DFT results

Within HSE, the (1 0 0) surface plane of Ge₂MnSc₂ (P4/mbm, #127) (6.5 Å thick film) (remark: not the ground state; doubtful) is found to have a spin polarisation near the Fermi level of 37.15 %.

The (110) surface of MgMnAu2 (Fm-3m) (6.8 Å film) was studied in HSE (remark: doubtful), where its spin polarisation near the Fermi level equals -38.50 %.

Within HSE12s, Fe₆Ni₅Pd (Cmmm, #65) (remark: doubtful: the cells may be in different spin or electronic states, so their differences needn't come from the stated change) is found to have a spin polarisation near the Fermi level of -51.24 % and a largest spin moment on one atom of 3.461 μB.

Within GGA-PBEsol, the (1 1 0) surface plane of CoNi₄Rh₄ (I4/mmm, #139) (10.8 Å thick film) is found to have a spin polarisation near the Fermi level of -24.06 %.

Within GGA-PBEsol, the (1 0 0) surface plane of Fe₂Pd₈Sb (C2/m, #12) (6.7 Å thick film) (remark: doubtful) is found to have a spin polarisation near the Fermi level of -44.97 %.

Inᵢ[0] in CoF₆In (R-3, #148) (simulation box of 32 atoms) was studied in OFR2, where its spin polarisation near the Fermi level equals -98.42 %, its net spin moment of the cell equals 13 μB and its largest spin moment on one atom equals 2.957 μB.

Cu_{Fe} in perovskite strontium ferrate(IV) (1-in-8 replacement) was studied in GGA-PBEsol (remark: doubtful), where its spin polarisation near the Fermi level equals -22.11 %.

Within r²SCAN, Zr substituting for Ba in cubic BaFeO3 (Pm-3m) (1 in 8) (remark: doubtful) is found to have a spin polarisation near the Fermi level of -1.90 %.